Simulation summary

PBEsol run on Hg3SSeTe (#8), lattice parameters set to Cd3SSeTe values finished: lowest optical phonon at the zone centre (negative if imaginary) = 17.40 cm⁻¹
r²SCAN run on MgMoCu2 (P4/mmm) finished: density = 7.295 g/cm³, mean distance to the nearest neighbour = 2.691 Å, lattice constant a = 2.740 Å, lattice constant c = 7.497 Å, mean distance from the Cu site to its 12 nearest neighbours = 2.711 Å
WC run on SrBr2 (strontium bromide) (#62) (remark: doubtful: it includes the strain energy of another functional's geometry) finished: formation energy = -2.28 eV/atom [measured: SrBr2 (P4/n): formation enthalpy -716 kJ/mol (298 K)]
r²SCAN run on SrBiSbSnO6 (#146) (remark: doubtful: the cell is unstable against strain in DFT) finished: bulk modulus = 29 GPa
PBEsol+DMFT run on NbO2 (niobium oxide) (#160) finished: largest lasting moment of a d shell in the paramagnet = 0.310 μB, largest instantaneous moment of a d shell = 1.491 μB, mass enhancement of the quasiparticles = 1.303
HSE03 run on Ga2AlP2As (#164), external pressure of 6 GPa finished: volume = 16.3 Å³/atom
r2SCAN+D3(BJ) run on CaMgZnWO6 (#146) finished: formation energy = -2.57 eV/atom
r²SCAN run on intermetallic PdAuSn4 (#123) finished: volume = 24.0 Å³/atom
EAM (force field) run on intermetallic Co3Cu (#71) finished: volume = 11.3 Å³/atom
r²SCAN run on Ge3SeTe2 (#156), ε_biax = -1.2% in the (0001) plane (remark: without LO-TO splitting) finished: highest zone-center phonon = 200 cm-1
PET-OMat-S (machine-learned potential) run on Ga2AlPN2 (#156) finished: lowest optical phonon at the zone centre (negative if imaginary) = 99.26 cm⁻¹
PBEsol run on InGa2Al2N5 (indium gallium aluminum nitride) (#8) finished: bulk modulus = 180 GPa